{"compound": "In8Al2As8BiSb", "space_group": "Pm", "method": "PET-MAD-S 1.6+D3(BJ) (machine-learned potential)", "compression modulus [GPa]": 55}
{"compound": "CrWTa4", "space_group": "P4/mmm", "system": "neutral W antisite on the Cr site, 24-atom simulation cell", "method": "HSEsol", "density of states within about 0.4 eV of the Fermi energy [states/eV per atom]": 0.832}
{"compound": "ZnCd4S4Te", "space_group": "Imm2", "system": "neutral S vacancy (site 3 of 4), 30-atom simulation cell", "method": "HISS", "calculated width of the largest electronic gap close to E_F [eV]": 1.900, "calculated electronic gap between occupied and empty levels [eV]": 1.900}
{"compound": "Al2Ga3P4Sb(010) surface", "space_group": "Imm2", "system": "film 4.0 angstroms in thickness", "method": "DFT (PBEsol)", "E_surf [J/m^2]": 0.67}
{"compound": "VCrRuGa", "space_group": "F-43m", "system": "(110) surface, 4.2 Å film", "method": "DFT (PBEsol)", "remark": "doubtful", "E_surf [J/m^2]": 2.26}
{"compound": "alpha-UO3", "space_group": "P-3m1", "system": "Cl substituting for O (2-fold site), 1 in 27", "method": "LDA+U", "total spin moment m_s of the cell [μ_B]": 1, "maximum site-projected spin moment [μ_B]": 1.040}
{"compound": "Co3Mn2Ge(10-10) surface", "space_group": "P-3m1", "system": "film 6.9 angstroms in thickness", "method": "DFT (PBEsol)", "magnetic moment [μB per atom]": 1.47}
{"compound": "SnC2N4", "space_group": "Pn-3m", "method": "r2SCAN meta-GGA", "strong optical absorption onset E_onset at 10 μm⁻¹ [eV]": 5.267, "reflectance at 589 nm [%]": 4.774, "n(589 nm)": 1.559, "k at 589 nm": 0.000, "n(193 nm)": 1.521, "k at 193 nm": 0.942}
{"compound": "PtS2", "space_group": "P63mc", "system": "ultrathin sheet, N = 4 layers", "method": "PET-OMat-S+D3(BJ) (machine-learned potential)", "cleaving energy [J/m^2]": 0.53}
{"compound": "CaY2Zn2", "system": "(100) film, about 12 Å thick (on the ordered crystal's own axes), with Er for the outermost Y", "method": "DFT (PBEsol)", "magnetic moment [μB per atom]": 0.31}
{"compound": "ScYSe2O6F2", "space_group": "Pm", "method": "EV93", "remark": "doubtful", "hole eff. mass (directional harmonic avg.) [m₀]": 2.191}
{"compound": "CaInClBr2", "space_group": "Cmcm", "system": "neutral Br vacancy, 30-atom cell", "method": "RS-DDH", "calculated width of the largest electronic gap close to E_F [eV]": 2.395, "calculated electronic gap between occupied and empty levels [eV]": 1.738, "total spin moment m_s of the cell [μ_B]": 1, "maximum site-projected spin moment [μ_B]": 0.095}
{"compound": "Mg2NaRbP2", "space_group": "P4mm", "system": "Sr-for-Rb substitution, 1 out of 8", "method": "r2SCAN meta-GGA", "substitution energy [eV]": 0.25}
{"compound": "Al2Y6C", "system": "(111)-cut slab, slab thickness of about 11 Å, indexed in the ordered cell, Al atoms nearest the surface replaced with Ga", "method": "r2SCAN meta-GGA", "density of states within about 0.2 eV of the Fermi energy [states/eV per atom]": 0.630}
{"compound": "Ag2MgSiS4", "space_group": "I-42m", "system": "neutral Mg vacancy, 32-atom simulation cell", "method": "DFT (PBEsol)", "remark": "doubtful: the moment doesn't fit the electron count, so bands are partly filled on this k-mesh", "total spin moment m_s of the cell [μ_B]": 0.760, "maximum site-projected spin moment [μ_B]": 0.045}
{"compound": "Al2Ga3P3Sb2", "space_group": "Imm2", "method": "DFT (PBEsol)", "polycrystalline P-wave velocity [km/s]": 5.370, "transverse wave speed c_T in a polycrystalline solid [km/s]": 3.071, "Debye temperature from elastic constants [K]": 355.8}
{"compound": "Hf3Te2", "space_group": "I4/mmm", "system": "Se-for-Te substitution, 1 out of 10", "method": "r²SCAN+D3(BJ)", "density of states within about 0.4 eV of the Fermi energy [states/eV per atom]": 0.494}
{"compound": "Zn2Ca3As4(010) surface", "space_group": "C2/m", "system": "film 8.2 angstroms in thickness", "method": "HSE06 hybrid DFT", "ionisation energy [eV]": 3.78}
{"compound": "SnNiSc", "space_group": "F-43m", "method": "PET-OMat-S (machine-learned potential)", "compression modulus [GPa]": 94}
{"compound": "PtSn2S6", "space_group": "C2/m", "method": "r²SCAN+D3(BJ)", "cell volume per atom [Å³ per atom]": 21.6}
{"compound": "La3CoAl3Si2", "space_group": "P-62m", "method": "DFT (PBEsol)", "density of states within about 0.2 eV of the Fermi energy [states/eV per atom]": 0.452, "VRH shear modulus G [GPa]": 50.86, "Young's modulus E in the Hill approximation [GPa]": 126.7, "elastic tensor component C11 [GPa]": 123.2, "elastic tensor component C12 [GPa]": 47.66, "elastic tensor component C13 [GPa]": 65.00}
{"compound": "Ag2BaSiSe2Te2(100) surface", "space_group": "C2", "system": "film 7.3 angstroms in thickness", "method": "HISS", "electron affinity χ [eV]": 3.35}
{"compound": "Y3LaAs4", "space_group": "Cmmm", "system": "neutral native La interstitial, vs. pure elements, 32 atoms/cell", "method": "r2SCAN meta-GGA", "formation enthalpy [eV]": 3.54}
{"compound": "wolframite-type VInO4", "system": "Fe-for-In substitution, 1 out of 4", "method": "PBEsol+SOC", "total spin moment m_s of the cell [μ_B]": 4.996, "maximum site-projected spin moment [μ_B]": 3.862, "magnitude of the largest atomic orbital magnetic moment [μ_B]": 0.022}